Simulation summary

According to r2SCAN meta-GGA, K2CdAu4S4 [No. 72] has a mh* along c of 1.2 m0, a mh* (∥ a) of 1.4 m0 and a hole effective mass along the b axis of 2.3 m0.
According to r2SCAN+U+rVV10, pyrochroite manganous hydroxide [No. 164] has a hole effective mass mh* in the (001) plane of 11 m0 and a mh* along c of 31 m0.
According to r2SCAN+rVV10, K5CoO2Te [P4/mmm] has a hole effective mass mh* in the (001) plane of 16 m0.
According to r2SCAN+U, Ba2V5O8(PO4)4 [Cm] has a hole effective mass mh* at 7° from [001] of 1.8 m0 and a hole effective mass at 7° from the a* axis of 7.4 m0.
At the r2SCAN+U level, CrNbMoO6 [No. 15] shows a hole effective mass mh* at 12° from [001] of 1.4 m0, a hole effective mass along the b axis of 1.8 m0 and a hole effective mass at 12° from the a* axis of 11 m0.
At the r2SCAN meta-GGA level, BiOSe [No. 139] shows a hole effective mass mh* in the (001) plane of 0.50 m0 and a mh* along c of 3.2 m0.
At the r2SCAN meta-GGA level, K3Ca2HgF9 [No. 164] shows a hole effective mass mh* in the (001) plane of 12 m0 and a mh* along c of 16 m0.
According to r2SCAN+rVV10, RaPdCl6 [No. 166] has a hole effective mass mh* in the (001) plane of 1.2 m0 and a mh* along c of 4.2 m0.
At the r2SCAN meta-GGA level, alpha-PbO2-type germanium oxide shows a mh* (∥ a) of 0.92 m0, a mh* along c of 7.4 m0 and a hole effective mass along the b axis of 13 m0.
At the r2SCAN meta-GGA level, BaLaON [No. 26] shows a mh* along c of 1.0 m0, a mh* (∥ a) of 1.4 m0 and a hole effective mass along the b axis of 21 m0.
At the r2SCAN+rVV10 level, PuS2I2 [No. 12] shows an out-of-plane hole effective mass (⊥ ab) of 3.8 m0, a mh* (∥ a) of 9.7 m0 and a hole effective mass along the b axis of 12 m0.
According to r2SCAN+rVV10, MnSiS4 [C2/m] has a hole effective mass along the b axis of 0.26 m0, a hole effective mass mh* at 8° from [001] of 0.82 m0 and a hole effective mass at 8° from the a* axis of 3.0 m0.
According to r2SCAN meta-GGA, CaP [P-62m] has a hole effective mass mh* in the (001) plane of 0.68 m0 and a mh* along c of 0.39 m0.
At the r2SCAN meta-GGA level, yttrium dioxycarbonate (Y2O2(CO3)) [No. 15] shows a hole effective mass at 19 degrees from the crystallographic a direction of 3.6 m0, a hole effective mass along the b axis of 4.5 m0 and a hole effective mass at 19° from the c* axis of 5.0 m0.
According to r2SCAN+rVV10, FrCmPo2 [No. 166] has a hole effective mass mh* in the (001) plane of 0.42 m0 and a mh* along c of 3.6 m0.
At the r2SCAN+rVV10 level, C12H15NO4 [P-1] shows a hole effective mass at 6 degrees from the crystallographic a direction of 5.8 m0 and a hole effective mass at 13° from the b axis of 24 m0.
At the r2SCAN+U level, Li4CrRhO6 [P1] shows a hole effective mass along a direction 3° from [1−10] of 2.5 m0, a hole effective mass mh* at 12° from [001] of 13 m0 and a hole effective mass along a direction 17° from [11−1] of 21 m0.
According to r2SCAN+rVV10, Cs3KCu2As2 [Pm] has a hole effective mass at 19 degrees from the crystallographic a direction of 1.2 m0, a hole effective mass along the b axis of 1.4 m0 and a hole effective mass at 19° from the c* axis of 4.2 m0.
At the r2SCAN meta-GGA level, Ag2UV2Se6 [C2/m] shows a hole effective mass along the b axis of 1.8 m0, a hole effective mass along a direction 14° from [10−1] of 2.1 m0 and a hole effective mass along a direction 16° from [101] of 4.0 m0.
At the r2SCAN+rVV10 level, RbNa2NpBr6 [No. 146] shows a mh* along c of 39 m0.
At the r2SCAN+rVV10 level, Ca2CeThAs4 [No. 10] shows a hole effective mass along the b axis of 0.93 m0, a hole effective mass at 5° from the c* axis of 0.98 m0 and a hole effective mass at 5 degrees from the crystallographic a direction of 1.1 m0.
At the r2SCAN+rVV10 level, KAgSiAs2 [No. 67] shows a mh* (∥ a) of 0.10 m0, a hole effective mass along the b axis of 1.1 m0 and a mh* along c of 1.5 m0.
According to r2SCAN+rVV10, zirconium disulphide (ZrS2) [No. 166] has a hole effective mass mh* in the (001) plane of 2.5 m0 and a mh* along c of 0.39 m0.
At the r2SCAN+rVV10 level, Sb2TeS2 [R-3m] shows a hole effective mass mh* in the (001) plane of 0.59 m0 and a mh* along c of 0.45 m0.